Within r²SCAN, TiMo3CN3 [P3m1] is found to have a lattice parameter along the a axis of 2.866 angstrom, a length of lattice vector c of 11.24 angstrom, a calculated density of 8.094 g/cm3 and an average distance from each atom to its closest neighbor of 2.154 angstrom.
Within GGA-PBEsol, Rb2KAu3Bi2 [R-3m] (at 2 GPa) is found to have a lattice parameter along the a axis of 6.144 angstrom, a length of lattice vector c of 21.76 angstrom, a calculated density of 8.535 g/cm3, an average distance from each atom to its closest neighbor of 3.055 angstrom, a minimum first-shell distance around K of 3.858 angstrom and a maximum first-shell K–neighbour separation r_max of 4.038 angstrom.
MgPt5 [Cmmm] (+1.5% uniaxial strain along [100]) was studied in r²SCAN, where its lattice parameter along the a axis equals 3.998 angstrom, its length of lattice vector b equals 11.85 angstrom, its length of lattice vector c equals 3.868 angstrom, its calculated density equals 18.12 g/cm3, its average distance from each atom to its closest neighbor equals 2.747 angstrom and its minimum first-shell distance around Pt equals 2.720 angstrom.
Within r²SCAN, InAu2Sb [P1, no. 1] is found to have a lattice parameter along the a axis of 3.905 angstrom, a length of lattice vector b of 4.149 angstrom, a length of lattice vector c of 5.607 angstrom, a calculated density of 11.86 g/cm3, an average distance from each atom to its closest neighbor of 2.814 angstrom and an average distance between Sb and its 6 nearest neighbours of 2.878 angstrom.